DFT (PBEsol) run on Ga3Al5N7As in Cm, neutral Al vacancy (site 5 of 5), 32-atom cell, from the pure elements finished: formation energy E_f = 6.76 eV
DFT (r2SCAN) run on rhombohedral RaB2PbO6 in R-3, rhombohedral, neutral F_i, 30-atom cell, from the pure elements finished: formation energy E_f = -0.63 eV
SevenNet-l3i5 (machine-learned potential) run on tetragonal Cu2AgY5 in I4/mcm, tetragonal, neutral C_i, 32-atom cell, from the pure elements finished: formation energy E_f = -0.28 eV
r2SCAN+D3(BJ) run on monoclinic PtZrSe4 in C2/m, monoclinic, neutral Li_i, 36-atom cell, from the pure elements finished: formation energy E_f = -1.53 eV
DFT (PBEsol) run on Cs2ZrCl4Br2 in C2/m, neutral Cs vacancy, 36-atom cell, from the pure elements finished: formation energy E_f = 5.25 eV
r2SCAN+SOC run on trigonal Al3AuCa3Ge2 in P31m, trigonal, neutral Ge_Al, 27-atom cell, from the pure elements (remark: doubtful: it includes the strain energy of another functional's geometry) finished: formation energy E_f = 0.70 eV
DFT (PBEsol) run on SrCaAg2 in Pmma, neutral Sr interstitial, 32-atom cell, from the pure elements finished: formation energy E_f = 2.31 eV
PET-OMat-S (machine-learned potential) run on cubic AgPt4Ca in F-43m, cubic, neutral V_Pt, 24-atom cell, from the pure elements finished: formation energy E_f = 1.63 eV
r2SCAN+rVV10 run on tetragonal Bi8Ni3Ca4 in P-4m2, tetragonal, neutral V_Ca (11-fold site), 30-atom cell, from the pure elements finished: formation energy E_f = 2.79 eV
DFT-LDA run on tetragonal Al3Co2Ti in P4/mmm, tetragonal, neutral Ti_Co, 24-atom cell, from the pure elements (remark: doubtful: it includes the strain energy of another functional's geometry) finished: formation energy E_f = 1.52 eV
PET-OMat-S (machine-learned potential) run on cubic ZnNiCoTi in F-43m, cubic, neutral Ti_Co, 32-atom cell, from the pure elements finished: formation energy E_f = 1.34 eV
r2SCAN+SOC run on tetragonal CuRu2Ti3 in P4/mmm, tetragonal, neutral Cu_Ti (next to 8 Ru), 24-atom cell, from the pure elements (remark: doubtful: it includes the strain energy of another functional's geometry) finished: formation energy E_f = 2.01 eV